First-principles data

compound & space group & functional & remark & ΔH$_f$ [eV/atom] \\
\hline
In2Ga3AlP6 & Cm & DFT (LDA) & doubtful: it includes the strain energy of another functional's geometry & -0.1 \\
rubidium potassium vanadium fluoride (RbKVF$_6$) & P2$_1$ & PBE+U & - & -3.2 \\
ordered Sn$_{0.5}$Ge$_{0.5}$Se & Cmc2$_1$ & DFT (LDA) & doubtful: it includes the strain energy of another functional's geometry & -0.3 \\
vanadium molybdenum chloride (VMoCl$_6$) & P-31m & PET-OMat-S (machine-learned potential) & doubtful: it includes the strain energy of another functional's geometry & -1.3 \\